Calculated properties

r2SCAN-D4/SMD//B3LYP-D4 predicts that the cleavage of the Si–O bond in Si(OH)₃-OH by aqueous H₃PO₄ (no further explicit waters, etchant at 1 mol/L, associative path) (remark: this method missed its lab check) has a complexation free energy at 25 °C (reactant complex minus separated reactants) of 10.1 kJ/mol, a relative Gibbs energy of TS1 (Si-O bond forming and H transfer, 25 °C, separated reactants taken as zero) of 52.4 kJ/mol, a Gibbs free energy at 25 °C of adduct intermediate Int1 referenced to the infinitely separated reactants of 33.7 kJ/mol, a Gibbs free energy of the second intermediate (adduct) relative to the separated reactants at 25 °C of 31.4 kJ/mol, a Gibbs free energy of TS2 (Si–O bond cleavage) relative to the separated reactants at 25 °C of 33.9 kJ/mol and a ΔGPC relative to isolated reactants (T = 25 °C) of -0.5 kJ/mol.
LAK on r2SCAN geometries predicts that an O atom (bonded to 4 In; 3.83 Å from the defect) at interstitial H (charge +1; as a hydroxyl; nearest metals In at 2.7 Å, In at 2.7 Å, In at 2.8 Å, Ga at 3.1 Å and In at 3.5 Å) in indium gallium oxide (amorphous, 3 In per 1 Ga) (remark: such values missed their lab check; a learned potential made the glass) has a NQCC C_Q for ¹⁷O of 3.06 MHz.
r2SCAN+rVV10 gives monolayer AlGaSe₃ in the α-In₂Se₃ structure with atomic sequence Se–Al–Se–Ga–Se from bottom to top (uniform polarization switching at frozen lattice from the bottom-fourfold, top-sixfold state, s is the path length over every atom, polar form with fourfold metal below) (remark: not checked against measurements) a ΔE(s = 2.46 Å) of -28.1 meV per 5-atom cell, a ΔE(s = 2.79 Å) of -52.4 meV per 5-atom cell, a ΔE(s = 3.15 Å) of -100.2 meV per 5-atom cell, a ΔE(s = 3.47 Å) of -180.6 meV per 5-atom cell, a ΔE(s = 3.78 Å) of -261.8 meV per 5-atom cell and a ΔE(s = 4.12 Å) of -313.3 meV per 5-atom cell.
rev-vdW-DF2 gives the band of the torsion of CH3 bonded to three Ru (one mode per cell) at the reacting site after the step AlMe3 → AlMe2* + Me* on ruthenium(0001) carrying a quarter monolayer of oxygen in hcp hollows, (2×2) (cell covering 1.0 square nanometres) (remark: such values missed their lab check in r2SCAN+rVV10; the product may have lower forms) a harm. freq. of 343 cm⁻¹.
r2SCAN+rVV10//rev-vdW-DF2 gives the reaction Al(hfac)(CH3)2* → Al(hfac)(CH3)* + CH3* on Al/Cu-terminated θ-CuAl2(101) (hfac: hexafluoroacetylacetonate) (remark: this method puts whole depositions too far uphill) an energy change of the surface reaction, each species adsorbed on its own of -0.44 eV.
RPBE gives Ru substituting for W at the coincidence interface of tetragonal WSi₂(110) with Si-terminated 3C-SiC(111) (0.71 nm² of interface per solute atom, surface cell ratio 4:9, relative rotation 0.2°, residual SiC strain -1.7% / -2.5%) (remark: the same calculation in r2SCAN missed its lab check; an idealized interface, with no sites tried inside the SiC; includes a transfer of charge that parted faces wouldn't have) a solute-induced change in the work of separation per solute atom in the Rice-Wang model, solute on the SiC side after fracture (negative = embrittling) of 2.38 eV.
HSE06-D3//r2SCAN+rVV10 predicts that HI precursor or reactant on an unpassivated monoclinic HfO₂(1̄11) surface (coverage 0.76 per nm², reacted: split into I (on Hf) and H (on O), 1 I-H bond opened) (remark: not checked against measurements; other products may be lower) has a ΔE_ads, reactive, from the gas phase (exothermic < 0) of -2.45 eV.
PBEsol gives wz-ZnO:Na,Sc with 8.33% Na and 8.33% Sc as percentages of all cation sites (cell and ions relaxed to zero stress, one Zn₄₀Na₄Sc₄O₄₈ SQS cell, single ferroelectric domain) (remark: not checked against measurements) a stiffness coefficient C11 of 181 GPa, a stiffness coefficient C12 of 113 GPa, a stiffness coefficient C13 of 98 GPa, a stiffness coefficient C33 of 164 GPa and a stiffness coefficient C44 of 34 GPa.
harmonic transition-state theory on r2SCAN+rVV10//rev-vdW-DF2 gives the reaction MoHCp(CO)3* → MoH(CO)3* + (Cp)* on Mo(110) precovered with 9.1 CO per nm² (1.75 nm² cell) (remark: the same calculation in rev-vdW-DF2 missed its lab check on clean surfaces' barriers; only an estimate, as no saddle converged; may be too fast, as any rise to the separated fragments isn't counted) a log10 kf(200 °C) in s⁻¹ of -40.2, a log10 kf(300 °C) in s⁻¹ of -30.3, a log10 kf(400 °C) in s⁻¹ of -23.4 and a log10 of the unblocked reaction probability per gas-surface encounter at 300 °C (no blocking by the layer) of -11.3.
DLPNO-CCSD(T)/CBS//B3LYP-D4 plus ωB97M-V/SMD solvation predicts that Hf-N bond breaking by aqueous HF etchant on surface-oxidized Hf nitride (surface cluster model Hf(OH)₃-NH₂) (3 additional explicit waters, etchant concentration 1 mol/L, via initial coordination of the entering group to the metal) (remark: this method missed its lab check; includes the metal's uptake of water; the metal may hold too few waters) has a complexation free energy at 25 °C (reactant complex minus separated reactants) of -120.8 kJ/mol, a first transition-state free energy referenced to the reactants at infinite separation (hafnium–fluorine bond formation, 25 °C) of -77.9 kJ/mol, a relative Gibbs energy ΔG of the intermediate (bond uncleaved, incoming non-water group bound to the metal, 25 °C, separated reactants as zero) of -164.9 kJ/mol, a Gibbs free energy of TS2 (Hf–N bond cleavage) relative to the separated reactants at 25 °C of -110.4 kJ/mol and a ΔGPC relative to isolated reactants (T = 25 °C) of -153.8 kJ/mol.
harmonic transition-state theory on r2SCAN+rVV10//rev-vdW-DF2 gives Pt(CH₃)(cod)* → Pt(CH₃)* + cod* on the Pt(111) surface (cod: 1,5-cyclooctadiene) (remark: the same calculation in rev-vdW-DF2 missed its lab check on barriers) a log10 kf(200 °C) in s⁻¹ of 8.1, a log10 kf(300 °C) in s⁻¹ of 9.0, a log10 kf(400 °C) in s⁻¹ of 9.7 and a lg(k_rev/s⁻¹) at 300 °C, site-normalised, unit coverages of 7.1.
HSE06 predicts that the Ge_{Si}-Hf_{Si} complex in beta-silicon nitride (most favourable atomic arrangement for each defect charge) (remark: the pair may not be bound; not checked against measurements) has a ΔEf (q = 0) at a hydrostatic volume change ΔV/V0 = -1.5% of 392 meV, a ΔEf (q = 0) at a hydrostatic volume change ΔV/V0 = +1.5% of -384 meV, a strain-induced shift in formation energy under -2% in-plane biaxial strain on (001), charge state q = 0 of 644 meV, a strain-induced shift in formation energy under +2% in-plane biaxial strain on (001), charge state q = 0 of -698 meV, a strain-induced shift in formation energy for the lowest-energy defect orientation, uniaxial stress along [100], -1% strain, q = 0 of 64 meV and a strain-induced shift in formation energy for the lowest-energy defect orientation, uniaxial stress along [100], +1% strain, q = 0 of -158 meV.
HSE06//r2SCAN+rVV10 predicts that initially bare monoclinic WO3(001), after replacing 3.7 O per nm² by 2 F each (1.08 nm² cell) (remark: a rebuilt layer, which a real surface needn't reach) has an energy of the highest occupied electronic state in the slab's upper half, with the vacuum level at zero of -10.35 eV and a lowest unoccupied state in the upper half of the slab, referenced to the vacuum level of -7.10 eV.
RPBE predicts that Os/Ni(111) (single adatom) has a closest Ni separation at the energetically most favourable adsorption site of 2.33 angstrom, a height above the topmost atom of the clean surface at the most stable adsorption site of 1.79 angstrom, an atoms-in-molecules (AIM) charge at the lowest-energy site of -0.11 e, an absolute Hirshfeld spin moment of the adatom at its most stable site of 2.49 μB and a hcp-hollow energy minus fcc-hollow energy of -0.036 eV.
r2SCAN predicts that an O atom (bonded to 4 In at 2.11 to 2.18 Å) (the higher in coupling of 2 such) in indium gallium oxide (amorphous, 2 In per 1 Ga) (quenched structure 5, no defects) (remark: such values missed their lab check; a learned potential made the glass) has a NQCC C_Q for ¹⁷O of 2.71 MHz and an EFG asymmetry parameter η of 0.26.
LAK on r2SCAN geometries predicts that an O atom (bonded to 3 Ga; 3.67 Å from the defect) at interstitial H (charge +1; as a hydroxyl; nearest metals Ga at 2.3 Å, Ga at 2.4 Å, Ga at 2.7 Å, Ga at 3.0 Å and Ga at 3.0 Å) in amorphous In-Ga-Zn oxide (In:Ga:Zn = 1:4:1) (remark: such values missed their lab check; a learned potential made the glass) has a NQCC C_Q for ¹⁷O of 4.59 MHz.
rev-vdW-DF2 gives gaseous Al2Co(acac)4(OiPr)4 (from the crystal with space group C2/c, 2 formula units per primitive cell) a dipole moment μ of 0.00 D, an average Al-O bond distance of 1.900 angstrom and an average Co-O bond distance of 1.953 angstrom.
harmonic transition-state theory on rev-vdW-DF2 gives the reaction Al(EtCp)(CH3)2* → Al(CH3)2* + (EtCp)* on Al-terminated RuAl(100) (remark: this method missed its lab check on barriers; an adsorbate's ring lies on the surface, and has nearly left its metal) a log10 kf(200 °C) in s⁻¹ of 7.7, a log10 kf(300 °C) in s⁻¹ of 8.5 and a log10 kf(400 °C) in s⁻¹ of 9.0.
ωB97M-V/SMD//B3LYP-D4 predicts that the second transition state in the aqueous cleavage of the Si-H bond of Si(OH)-H on an edge of a ten-atom cage cut from silicon and capped with H, as on a (100) face (a cluster model of silicon) by OH⁻ with N(CH3)4⁺ (3 further explicit waters, etchant at 1 mol/L, its parts already together, associative path; at this point: Si-H breaks and H transfer) has a Wiberg bond index (WBI) for the Si-H bond to the departing group of 0.13, a net atomic charge of the silicon centre from intrinsic atomic orbitals of 1.07 e and an IAO charge on the leaving H of -0.49 e.
r2SCAN ΔSCF on r2SCAN+rVV10 geometries predicts that an Al atom (in C4H10AlO3; bonded to 2 C and O, and to 2 O of the surface) of the adsorbed product of the step O-AlEt2* + O3 → O-AlEt(CH2CH2-OOOH)* (earlier: AlEt3 monomer binds at O-H and loses Et as C2H6) on hydroxylated α-Al₂O₃(0001) surface with 15.3 bridging OH groups per nm² (surface coverage 0.73 nm⁻²) (remark: not checked against measurements; the product may have lower forms) has an Al 2p3/2 BE shift vs. Al bonded to 3 C in AlEt3(g) of -1.69 eV, an initial-state part of the Al 2p3/2 shift (relative to Al bonded to 3 C in gaseous AlEt3) of -0.73 eV and a final-state (screening) part of the Al 2p3/2 shift (relative to Al bonded to 3 C in gaseous AlEt3) of -0.96 eV.
HSE06 on r2SCAN geometries gives an In atom (bonded to 6 O at 2.08 to 2.59 Å) in amorphous InGaZnO_x (In/Ga/Zn molar ratio 3/1/1) (quenched structure 8, no defects) (remark: such values missed their lab check, which had only other elements; a learned potential made the glass) a ¹¹⁵In quadrupolar coupling constant C_Q of 223 MHz.
HSE06+D3(BJ) predicts that a (V_S + 2H) defect near the interface of amorphous SiO₂ with a MoS₂ monolayer (distance to interface 1 = 1.5 Å, in 1L-MoS₂) (remark: one site in one model; not checked against measurements) has a binding energy of 2 H relative to free atoms (positive = bound), in charge state +1 before and after of 5.88 eV, a binding energy of 2 H relative to free atoms (positive = bound), in charge state 0 before and after of 5.08 eV, a binding energy (positive if bound) relative to 2 free H atoms (Fermi level at the VBM of monolayer MoS2) of 6.20 eV and a binding energy (positive if bound) relative to 2 free H atoms (Fermi level at mid-gap of monolayer MoS2) of 5.08 eV.
r2SCAN+rVV10//rev-vdW-DF2 predicts that the reaction Ir(hfac)(CO)2* → Ir(CF3C(O)CC(CF3)O)(CO)2* + H* on Ir(211) precovered with 2.2 Si per nm² (1.82 nm² cell, hfac: hexafluoroacetylacetonate) (remark: the same calculation in rev-vdW-DF2 missed its lab check on clean surfaces' barriers) has an activation energy (Ea) relative to the adsorbed reactant state of 0.58 eV and an apparent activation energy relative to the gas-phase reactant of -3.59 eV.
HSE06 on r2SCAN+rVV10 geometries predicts that antipolar o-ZrO₂ (Pbca) with 12.5% Ga cation substitution compensated by 3.12% vacancies on the O sublattice (on a (001) polar-phase template at -2% epitaxial strain, in its own energetically favored orientation, one Zr₂₈Ga₄O₆₂ quasirandom configuration) (remark: not checked against measurements) has an energy with respect to the monoclinic-phase film of 50.5 meV per formula unit.
r2SCAN+rVV10 predicts that manganese cluster (n = 3) on a bare GaN(101̄0) substrate (lowest-lying isomer found, unreacted with the support) (remark: this method missed its lab check; the intact adatom is only metastable) has an energy per atom to break the cluster up completely into isolated adatoms on the surface of 0.09 eV and a dissociation energy for loss of one atom as an isolated adatom of 0.12 eV.
TASK predicts that an O vacancy with 2 Al in place of 2 Hf beside it near the interface of monoclinic HfO2(001) on amorphous SiO2 (0.7 Å into the monoclinic HfO2 from interface 1) (remark: one site in one model; a metastable level in HSE06; involves a charge at which the stack's own anions bond to each other; the same calculation in HSE06 missed its lab check) has a CTL (+2/+1) relative to the m-HfO₂ VBM of 0.39 eV.
HSE06 gives the Ta_{Zn} defect in ordered Mg₀.₅Zn₀.₅O (Pmc2₁) (ordered compound, μi set to the pure elements) (remark: a lower state may be missing; a hybrid suits this metal reservoir poorly; not checked against measurements) an energy of defect formation with the Fermi level at the gap centre of -3.09 eV, a stable charge state q at midgap EF of 3 e, a formation energy (charge +3, Fermi level at VBM) of -8.89 eV and a formation energy (charge +2, Fermi level at VBM) of -5.78 eV.
r2SCAN+rVV10 on rescaled rev-vdW-DF2 geometries predicts that an interstitial Cl atom beneath the Cu(100) surface (areal chlorine concentration 1.7 nm⁻², lowest-energy configuration with the atom 2.15–4.3 Å below the surface) (remark: the same calculation in rev-vdW-DF2 missed its lab check on pure metals; metastable, as a structure with a displaced host atom lies over 1 eV lower) has a ΔE_abs(Cl) vs. HCl(g) − ½ H₂(g) (< 0 exothermic) of 4.79 eV and an energy with respect to surface-adsorbed Cl of 6.30 eV.
PBEsol on r2SCAN geometries gives substitutional boron on an copper site in a-Cu₅₀Ta₅₀ (site-averaged) (remark: the same calculation in r2SCAN missed its lab check; a learned potential made the glass; only 1 site gave a value; sites were chosen for an easy hop of the host's atom) a Q − Q_self for the vacancy hop, with Cu as the self-diffusing atom (barrier difference less binding) of -0.26 eV.
PBE0-D3(BJ) on r2SCAN+rVV10 geometries gives the reaction Si-Si + HCl → Si-Cl + H-Si of one molecule with one Si-Si bond in hydrogenated silicon-rich silicon nitride (SRN, a-SiN:H, H atomic fraction 13%) represented by Si₅₂N₅₆H₁₆ (single representative site, bond length 2.41 Å, nearest neighbors 1 H, 2 N and 1 Si for the attacked Si and 3 N and 1 Si for the leaving Si, whose other bonds lie at 107°, 110° and 111° to the breaking bond) (remark: the glass is a bond-switching model) a calculated Γ-point band gap of the cell before the molecule is introduced of 4.09 eV, a calculated Eg(Γ) of the cell in the reactant complex of 4.05 eV, a calculated transition-state band gap at Γ of 4.06 eV and a calculated Γ-point band gap of the product supercell of 4.03 eV.
CCSD(T)//ωB97X-D3(BJ) predicts that the gas-phase protolysis GaF3 + HBr → GaBrF2 + HF has a H(products) − H(reactants) at 298 K of -45.4 kJ/mol.
HSE06 on r2SCAN geometries gives a Zn atom (neighbours O at 1.97, 2.00 and 2.09 Å; H at 1.67 Å; nearest metal Zn at 2.88 Å; 1.67 Å from the defect) at an O vacancy with one H 2.2 Å away (charge -1; as H on metal; the missing O was bonded to 1 In and 3 Zn; the metals nearest to the vacant site are Zn at 1.6 Å, In at 1.9 Å, Zn at 2.1 Å, Zn at 2.2 Å and Zn at 3.2 Å) in amorphous In-Zn oxide (In:Zn = 1:3) (remark: such values missed their lab check; a learned potential made the glass; the structure isn't a minimum in HSE06; it may ionize in a larger cell; metals trap two of the electrons, and in HSE06 such forms are almost never as stable as charge +1) an electric quadrupole interaction constant C_Q(⁶⁷Zn) of 22.3 MHz and an EFG asymmetry parameter η of 0.76.